First-principles data

Ba3Fe2Ga2Al2O12 (P21) / r2SCAN+U / nearest neighbours (Al–O) 1.76 Å / nearest neighbours (Ga–O) 1.83 Å / nearest neighbours (Fe–O) 1.87 Å / nearest neighbours (Ba–O) 2.63 Å
β-CoSn3 / r2SCAN / nearest neighbours (Co–Sn) 2.70 Å
V6WAl2 (P-31m) / r2SCAN / nearest neighbours (Al–Al) 2.60 Å / nearest neighbours (V–V) 2.60 Å / nearest neighbours (W–W) 2.60 Å
AuIn3Sn (C2/m) / r2SCAN / nearest neighbours (Au–In) 2.77 Å / nearest neighbours (Au–Sn) 2.80 Å
Ca3LaV4O12 (Pm) / r2SCAN+U / nearest neighbours (V–O) 1.87 Å / nearest neighbours (Ca–O) 2.33 Å / nearest neighbours (La–O) 2.40 Å
Lu13Ni6In (R-3m) / r2SCAN / nearest neighbours (Ni–Ni) 2.55 Å / nearest neighbours (Lu–Ni) 2.61 Å / nearest neighbours (Lu–In) 3.25 Å
NiPt2B (Pnma) / r2SCAN / nearest neighbours (Ni–B) 1.99 Å / nearest neighbours (Pt–B) 2.18 Å
Fe5Ni6Rh (Cmmm) / r2SCAN / nearest neighbours (Fe–Ni) 2.49 Å / nearest neighbours (Fe–Rh) 2.52 Å
CdH2SeBr2 (Cmc21) / r2SCAN+rVV10 / nearest neighbours (H–Se) 1.48 Å / nearest neighbours (H–Br) 2.65 Å / nearest neighbours (Cd–Br) 2.71 Å
Mg3Pd2PtZn3 (P-62m) / r2SCAN / nearest neighbours (Mg–Pd) 2.65 Å / nearest neighbours (Mg–Pt) 2.65 Å / nearest neighbours (Pd–Zn) 2.77 Å
LN (Pbcm) / r2SCAN / nearest neighbours (Nb–O) 1.88 Å / nearest neighbours (Li–O) 1.93 Å
YScSi (I4/mmm) / r2SCAN / nearest neighbours (Sc–Si) 2.87 Å / nearest neighbours (Y–Si) 3.03 Å
Cs3Ag2InF9 (P-3m1) / r2SCAN / nearest neighbours (In–F) 2.09 Å / nearest neighbours (Ag–F) 2.25 Å / nearest neighbours (Cs–F) 3.08 Å
Ca2Mg3Au9 (C222) / r2SCAN / nearest neighbours (Mg–Au) 2.74 Å / nearest neighbours (Mg–Mg) 2.74 Å / nearest neighbours (Au–Au) 2.81 Å / nearest neighbours (Ca–Au) 2.99 Å
Lu2NiGeO6 (R-3) / r2SCAN+U / nearest neighbours (Ge–O) 1.88 Å / nearest neighbours (Ni–O) 2.06 Å / nearest neighbours (Lu–O) 2.17 Å
MnPtSi (P-6m2) / r2SCAN / nearest neighbours (Pt–Si) 2.39 Å / nearest neighbours (Mn–Pt) 2.81 Å